According to r2SCAN on r2SCAN+rVV10 geometries, a free-standing HfO2 slab (parent phase: polar orthorhombic Pca21, orientation: (001), cation layers: 6) (polar c axis, 1×2 cell, 2 OH⁻ on the P+ face, 2 H⁺ on the P− face and 1 Zr_Hf per 52 Å², Zr in the P+ surface cation layer) (remark: not checked against measurements; sensitive to the arrangement of H) has a doping-induced shift of the vacuum level at the positive polar face relative to that at the negative polar face of 0.02 eV.